{"formula": "the reaction Ir(cod)(Cp)* → Ir(cyclo[CCHCHCHCH])(cod)* + H* on Ir(211)", "case": "cod: 1,5-cyclooctadiene", "xc": "rev-vdW-DF2", "remark": "this method missed its lab check; the barrier may be far too high, as the path may not begin at the reactant's lowest pose; DFT didn't follow the whole path", "ETS relative to the gas-phase reactant [eV]": -2.82}
{"formula": "elementary step HCHO(ad) → CH2(ad) + O(ad) on acac-modified Ru(0001) (ligand density 2.5 nm⁻²)", "case": "1.59 nm² cell, acac: acetylacetonate", "xc": "optB88-vdW//rev-vdW-DF2", "remark": "the same calculation in rev-vdW-DF2 missed its lab check on clean surfaces' barriers; the barrier may be too high, as the path starts above the reactants' lowest state; any barrier to entering the layer is left out", "ETS relative to the gas-phase reactant [eV]": -0.24}
{"formula": "Al(N(CH3)2)3* → Al(N(CH3)2)2* + N(CH3)2* on the Al-terminated (100) surface of RuAl with 5.0 Cl/nm² preadsorbed", "case": "surface cell area 1.61 nm²", "xc": "r²SCAN+rVV10//rev-vdW-DF2", "remark": "the same calculation in rev-vdW-DF2 missed its lab check on clean surfaces' barriers; the layer rearranges into a higher form than its reference, and a lower one may exist; any barrier to entering the layer is left out", "ETS relative to the gas-phase reactant [eV]": -2.15}
{"formula": "reaction HCl* → Cl* + H* on Si-terminated IrSi(011) (axes b < a < c) precovered with 8.9 Cl per nm²", "case": "surface cell area 1.57 nm²", "xc": "rev-vdW-DF2", "remark": "this method missed its lab check on clean surfaces' barriers; any barrier to entering the layer is left out", "ETS relative to the gas-phase reactant [eV]": -0.02}
{"formula": "reaction Ni(dmap)2* → Ni(CH3N(CH3)CH2C(CH3)O)(dmap)* + H* on Ni/Si-terminated NiSi(111) precovered with 2.6 N(CH3)2 per nm²", "case": "1.54 nm² cell, dmap: 1-dimethylamino-2-propoxide", "xc": "rev-vdW-DF2", "remark": "this method missed its lab check on clean surfaces' barriers; the layer rearranges into a higher form than its reference, and a lower one may exist; a lower path, on which other bonds change too, may exist; any barrier to entering the layer is left out", "ETS relative to the gas-phase reactant [eV]": -0.42}
{"formula": "the reaction Co(CO)3(NO)* → Co(CO)3* + NO* on Si-terminated CoSi2(111) precovered with 5.4 Co per nm²", "case": "1.12 nm² cell", "xc": "optB88-vdW//rev-vdW-DF2", "remark": "the same calculation in rev-vdW-DF2 missed its lab check on clean surfaces' barriers", "ETS relative to the gas-phase reactant [eV]": -2.05}
{"formula": "Al(CH3)3* → Al(CH3)2* + CH3* on Rh(211) with 7.5 CH3/nm² preadsorbed", "case": "surface cell area 1.07 nm²", "xc": "rev-vdW-DF2", "remark": "this method missed its lab check on clean surfaces' barriers; the layer rearranges into a higher form than its reference, and a lower one may exist", "ETS relative to the gas-phase reactant [eV]": 0.51}
{"formula": "reaction Pt(CH3)3(Cp)* → Pt(CH3)3* + (Cp)* on Si-terminated PtSi(011) (axes b < a < c) precovered with 3.8 CH3 per nm²", "case": "surface cell area 1.58 nm²", "xc": "RPBE//rev-vdW-DF2", "remark": "the barrier may be too high, as the path starts above the reactants' lowest state; the saddle has no imaginary mode on a rigid slab; further bonds break past the saddle", "ETS relative to the gas-phase reactant [eV]": 1.64}